Within PET-OMat-S (machine-learned potential), Ge2 Pd1 Rh1 Y1 in I-4m2, no. 119 is found to have a bulk modulus of 120 GPa.